{"compound": "cubic LiCu3", "space_group": "Pm-3m", "system": "using the AuCu3 cell parameters", "method": "rev-vdW-DF2", "density of states within about 0.2 eV of the Fermi energy [states/eV per atom]": 0.334, "G_H [GPa]": 25.84, "Young's modulus (Voigt–Reuss–Hill average) [GPa]": 66.84, "single-crystal elastic constant C11 [GPa]": 72.17, "single-crystal elastic constant C12 [GPa]": 44.79, "single-crystal elastic constant C44 [GPa]": 39.48}
{"compound": "rhombohedral In2Al5Sb6As", "space_group": "R3m", "method": "LAK", "volume [Å3/atom]": 31.5}